ωB97M-V with measured sublimation enthalpies and rev-vdW-DF2's formation energy of the solid predicts that the reaction Co(EtCp)2(g) + AlH3(N(CH3)3)(g) → CoAl(s) + 3/4 CH2CHCCH(g) + 13/2 C2H4(g) + HCN(g) (remark: this method missed its lab check) has a reaction enthalpy at 298 K of 4.34 eV. ωB97M(2) with measured sublimation enthalpies and rev-vdW-DF2's formation energy of the solid predicts that the net ALD reaction Pt(CH2CHCH2)2(g) + 1/3 Si3H8(g) → PtSi(s) + 1/3 H2(g) + 2 CH3CHCH2(g) (remark: the same calculation in ωB97M-V missed its lab check) has a reaction enthalpy at 298 K of -3.44 eV. ωB97M(2) with measured sublimation enthalpies and rev-vdW-DF2's formation energy of the solid gives the reaction 2 Ni(Me-amd)2(g) + 1/2 Si2H6(g) → Ni2Si(s) + 4 CH3CHNCH3(g) + 4 HCN(g) + 7/2 H2(g) (Me-amd: N,N'-dimethylacetamidinate) (remark: the same calculation in ωB97M-V missed its lab check) a reaction enthalpy at 298 K of 3.41 eV. CCSD(T) with measured sublimation enthalpies and rev-vdW-DF2's formation energy of the solid predicts that the reaction 2 MoOCl4(g) + 7/6 Si3H8(g) → MoSi2(s) + MoO2Cl2(g) + 3/2 SiCl4(g) + 14/3 H2(g) has a reaction enthalpy at 298 K of -8.09 eV. ωB97M-V with measured sublimation enthalpies predicts that the reaction Mo(PhMe)2(g) + 3 NH3(g) → Mo(s) + 11/2 C2H4(g) + 3 HCN(g) (remark: this method missed its lab check) has a reaction enthalpy at 298 K of 5.80 eV. ωB97M(2) with measured sublimation enthalpies gives the reaction Rh(C2H4)2(acac)(g) + 3 H2O(g) → Rh(s) + 2 C2H4(g) + 5 CO(g) + 13/2 H2(g) (acac: acetylacetonate) (remark: the same calculation in ωB97M-V missed its lab check) a reaction enthalpy at 298 K of 5.75 eV. ωB97M-V with measured sublimation enthalpies and rev-vdW-DF2's formation energy of the solid gives the reaction Ti(CH3)2Cp2(g) + 2 SiH2Cl2(g) → TiSi2(s) + 12/5 CpH(g) + 4/5 H2(g) + 4 HCl(g) (remark: this method missed its lab check) a reaction enthalpy at 298 K of 3.54 eV. ωB97M-V with measured sublimation enthalpies predicts that the reaction of RuF5(g) with 5/2 SiH(CH3)3(g) to give Ru(s), 5/2 SiF(CH3)3(g) and 5/2 HF(g) (remark: this method missed its lab check) has a reaction enthalpy at 298 K of -9.50 eV.